Simulation summary

1. CaHfN2 [I41/amd, #141]: PET-OMat-S (machine-learned potential) volume 13.0 Å^3/atom
2. BaAg3In [I4mm]: r2SCAN density of electronic states g(E) within roughly 0.2 eV on either side of the Fermi level 0.442 states/eV per atom
3. InP2O4Br [P4/mmm]: HSE06 ΔEf -0.85 eV/atom
4. InVO4 [Cmcm, #63], -0.8% uniaxial strain along [100]: HSE06 calculated band gap Eg 4.73 eV